DFT results

| Formula | Symmetry | Theory | Remark | Result |
|---|---|---|---|---|
| Ga6N5P | P3m1 | DFT-PBE | doubtful: it includes the strain energy of another functional's geometry | enthalpy of formation -0.30 eV per atom |
| NaCuB2Te4 | I422 | DFT-PBE | - | volume 23.4 A^3/atom |